DFT results

AlGa5As2Sb4 (P3m1) | PET-OMAD-S (machine-learned potential) | G_VRH: 28.59 GPa | aggregate Young's modulus Y (VRH): 72.50 GPa | C11: 94.27 GPa | C12: 32.23 GPa | C13: 27.84 GPa | C33: 104.6 GPa
PdCs2Br3Cl (Amm2) | PET-MAD-S 1.6+D3(BJ) (machine-learned potential) | G_VRH: 7.67 GPa | aggregate Young's modulus Y (VRH): 18.94 GPa | Voigt-Reuss-Hill Poisson ratio ν_VRH: 0.235 | aggregate compressional wave velocity VP: 2.390 km s⁻¹ | polycrystalline transverse sound velocity: 1.407 km s⁻¹ | θD from elastic constants: 136.1 K
Cu2PdZn3 (P4/mmm) | MACE-MPA-0 (machine-learned potential) (remark: doubtful: the cell is unstable against strain in DFT) | G_VRH: 32.98 GPa | aggregate Young's modulus Y (VRH): 90.40 GPa | C11: 125.1 GPa | C12: 113.5 GPa | C13: 108.9 GPa | C33: 133.3 GPa
FeNb2 (P-3m1) | HSE06 | G_VRH: 100.2 GPa | aggregate Young's modulus Y (VRH): 259.1 GPa | C11: 335.5 GPa | C12: 130.3 GPa | C13: 159.6 GPa | C33: 306.3 GPa
Ga3CuSb2Se2 (P-4m2) | PBEsol | G_VRH: 27.74 GPa | aggregate Young's modulus Y (VRH): 71.90 GPa | C11: 103.2 GPa | C12: 28.81 GPa | C13: 46.63 GPa | C33: 78.75 GPa
Cu3La (R-3m) | PET-OMat-S (machine-learned potential) | G_VRH: 22.24 GPa | aggregate Young's modulus Y (VRH): 60.63 GPa | C11: 129.9 GPa | C12: 67.25 GPa | C13: 49.58 GPa | C33: 90.55 GPa
BiPbCsF6 (P312) | PET-MAD-S 1.6 (machine-learned potential) | G_VRH: 5.18 GPa | aggregate Young's modulus Y (VRH): 14.21 GPa | C11: 41.39 GPa | C12: 33.08 GPa | C13: 14.29 GPa | C33: 12.54 GPa
Cu4PtMg (F-43m) | EAM (force field) | G_VRH: 45.97 GPa | aggregate Young's modulus Y (VRH): 122.2 GPa | C11: 164.8 GPa | C12: 96.16 GPa | C44: 55.91 GPa | Voigt-Reuss-Hill Poisson ratio ν_VRH: 0.329